PBEsol gives orthorhombic Rb<sub>2</sub>Li<sub>2</sub>ZrTe<sub>4</sub> (space group C222) a mean electronic dielectric constant ε<sub>∞</sub> of 5.124 and a zero-frequency electronic refractive index (directional average) of 2.264.
r2SCAN gives hexagonal ZrAlGe (space group P-62m) a density of states within about 0.2 eV of the Fermi energy of 0.613 states/eV per atom.